{"formula": "intermetallic HfCu2Zn2", "sg": "Pmmn", "xc": "DFT-r2SCAN", "ratio of absorption cross-section to particle volume for a small sphere suspended in water at wavelengths of 400 to 700 nm [μm²/μm³]": 19, "ratio of absorption cross-section to particle volume for a small sphere suspended in water at wavelengths of 700 to 1350 nm [μm²/μm³]": 5.2}
{"formula": "intermetallic Mg2ZnAl", "sg": "Cm", "xc": "DFT-r2SCAN", "ratio of absorption cross-section to particle volume for a small sphere suspended in water at wavelengths of 400 to 700 nm [μm²/μm³]": 5.0, "ratio of absorption cross-section to particle volume for a small sphere suspended in water at wavelengths of 700 to 1350 nm [μm²/μm³]": 1.4}
{"formula": "barium rhodium boride (BaRh12B6)", "sg": "R-3m", "xc": "DFT-r2SCAN", "ratio of absorption cross-section to particle volume for a small sphere suspended in water at wavelengths of 400 to 700 nm [μm²/μm³]": 14, "ratio of absorption cross-section to particle volume for a small sphere suspended in water at wavelengths of 700 to 1350 nm [μm²/μm³]": 4.8}
{"formula": "intermetallic SrAg2ZnGa", "sg": "Imm2", "xc": "DFT-r2SCAN", "ratio of absorption cross-section to particle volume for a small sphere suspended in water at wavelengths of 400 to 700 nm [μm²/μm³]": 23, "ratio of absorption cross-section to particle volume for a small sphere suspended in water at wavelengths of 700 to 1350 nm [μm²/μm³]": 3.8}
{"formula": "intermetallic SrPtZn2", "sg": "Cmcm", "xc": "DFT-r2SCAN", "ratio of absorption cross-section to particle volume for a small sphere suspended in water at wavelengths of 400 to 700 nm [μm²/μm³]": 25, "ratio of absorption cross-section to particle volume for a small sphere suspended in water at wavelengths of 700 to 1350 nm [μm²/μm³]": 5.6}
{"formula": "intermetallic Sc3Rh5", "sg": "Cmmm", "xc": "DFT-r2SCAN", "ratio of absorption cross-section to particle volume for a small sphere suspended in water at wavelengths of 400 to 700 nm [μm²/μm³]": 15, "ratio of absorption cross-section to particle volume for a small sphere suspended in water at wavelengths of 700 to 1350 nm [μm²/μm³]": 5.1}
{"formula": "iridium gold boride (IrAuB)", "sg": "Fddd", "xc": "DFT-r2SCAN", "ratio of absorption cross-section to particle volume for a small sphere suspended in water at wavelengths of 400 to 700 nm [μm²/μm³]": 13, "ratio of absorption cross-section to particle volume for a small sphere suspended in water at wavelengths of 700 to 1350 nm [μm²/μm³]": 5.2}
{"formula": "Rh2LaGeSb", "sg": "P4/nmm", "xc": "DFT-r2SCAN", "ratio of absorption cross-section to particle volume for a small sphere suspended in water at wavelengths of 400 to 700 nm [μm²/μm³]": 19, "ratio of absorption cross-section to particle volume for a small sphere suspended in water at wavelengths of 700 to 1350 nm [μm²/μm³]": 7.7}
{"formula": "intermetallic ZrMo", "sg": "Imma", "xc": "DFT-r2SCAN", "ratio of absorption cross-section to particle volume for a small sphere suspended in water at wavelengths of 400 to 700 nm [μm²/μm³]": 10, "ratio of absorption cross-section to particle volume for a small sphere suspended in water at wavelengths of 700 to 1350 nm [μm²/μm³]": 4.9}
{"formula": "SrSc4Ag5", "sg": "P4/mmm", "xc": "DFT-r2SCAN", "ratio of absorption cross-section to particle volume for a small sphere suspended in water at wavelengths of 400 to 700 nm [μm²/μm³]": 29, "ratio of absorption cross-section to particle volume for a small sphere suspended in water at wavelengths of 700 to 1350 nm [μm²/μm³]": 9.8}
{"formula": "YHfRh2", "sg": "P4/mmm", "xc": "DFT-r2SCAN", "ratio of absorption cross-section to particle volume for a small sphere suspended in water at wavelengths of 400 to 700 nm [μm²/μm³]": 19, "ratio of absorption cross-section to particle volume for a small sphere suspended in water at wavelengths of 700 to 1350 nm [μm²/μm³]": 8.0}
{"formula": "YCuSn", "sg": "Pnma", "xc": "DFT-r2SCAN", "ratio of absorption cross-section to particle volume for a small sphere suspended in water at wavelengths of 400 to 700 nm [μm²/μm³]": 15, "ratio of absorption cross-section to particle volume for a small sphere suspended in water at wavelengths of 700 to 1350 nm [μm²/μm³]": 4.8}
{"formula": "intermetallic SrAg4Al4", "sg": "I4/m", "xc": "DFT-r2SCAN", "ratio of absorption cross-section to particle volume for a small sphere suspended in water at wavelengths of 400 to 700 nm [μm²/μm³]": 13, "ratio of absorption cross-section to particle volume for a small sphere suspended in water at wavelengths of 700 to 1350 nm [μm²/μm³]": 3.4}
{"formula": "intermetallic BaCa2MgNi", "sg": "P4/mmm", "xc": "DFT-r2SCAN", "ratio of absorption cross-section to particle volume for a small sphere suspended in water at wavelengths of 400 to 700 nm [μm²/μm³]": 32, "ratio of absorption cross-section to particle volume for a small sphere suspended in water at wavelengths of 700 to 1350 nm [μm²/μm³]": 7.5}
{"formula": "lanthanum rhodium silicide (La2RhSi)", "sg": "P2_1/m", "xc": "DFT-r2SCAN", "ratio of absorption cross-section to particle volume for a small sphere suspended in water at wavelengths of 400 to 700 nm [μm²/μm³]": 15, "ratio of absorption cross-section to particle volume for a small sphere suspended in water at wavelengths of 700 to 1350 nm [μm²/μm³]": 6.0}
{"formula": "intermetallic CrNi2Cu", "sg": "P4/mmm", "xc": "DFT-r2SCAN", "ratio of absorption cross-section to particle volume for a small sphere suspended in water at wavelengths of 400 to 700 nm [μm²/μm³]": 11, "ratio of absorption cross-section to particle volume for a small sphere suspended in water at wavelengths of 700 to 1350 nm [μm²/μm³]": 3.0}